Simulation summary

Mn2 O6 Pt1 in P21212 / r²SCAN+U / enthalpy of formation -1.46 eV per atom
Al1 As1 Cd1 Ge3 Se1 Si3 in R3m / DFT-r2SCAN / enthalpy of formation -0.22 eV per atom